Calculated properties

* β-Si3N4(0001) with 6.0 NH2 and 6.0 NH per nm², O atom (bonded to C and Hf; accepting an H bond from N; one of 4 alike) of intact adsorbed Hf(OMe)4, coverage 0.67 per nm²: r2SCAN+rVV10 oxygen–carbon bond length 1.41 Å, oxygen–hafnium bond length 2.00 Å, H···acceptor distance of the hydrogen bond accepted from N 2.00 Å, z − z(top heavy atom of the adsorbate-free surface) 1.7 Å
* dried amorphous SiO2, with strained, exposed Si and 1.4 free OH per nm², O atom (bonded to C, and to Si of the surface) of intact adsorbed butanal, coverage 0.69 per nm²: r2SCAN+rVV10 (remark: one small patch, and a learned potential made the glass; the surface is metastable, as it has a lower form; at best metastable, as a reacted form is lower) oxygen–carbon bond length 1.24 Å, O–Si bond length to the surface 1.84 Å, z − z(top heavy atom of the adsorbate-free surface) 0.2 Å